Simulation summary

crystal & space group & system & functional & result \\
\hline
AgCu$_{2}$AlTe$_{4}$ & I-42m, tetragonal & - & DFT (PBEsol) & bulk modulus 58 GPa \\
Lu$_{2}$SiSe & R-3m, rhombohedral & fixed Sc$_{2}$SiSe cell & HSE06 hybrid DFT & density of states within about 0.2 eV of the Fermi level 0.177 states/eV per atom; mean Fermi velocity 6.558 10⁵ m/s \\